{"formula": "thermal ALD of tungsten films on W(110) from WCl5, with NH3 as the second reactant", "case": "doses: 10 Pa for 2 s then 100 Pa for 10 s, with 5 s purges", "xc": "a mean-field microkinetic model on rev-vdW-DF2 (worse than guessing on published processes)", "remark": "this model missed its lab check; saturation is unsure, as dense layers rebuild the surface; no growth of W; that may be false, as this functional puts deposition too far uphill", "net growth per cycle (GPC) of W at 300 °C [atoms/nm²]": 0.00, "net growth per cycle (GPC) of W at 400 °C [atoms/nm²]": 0.00}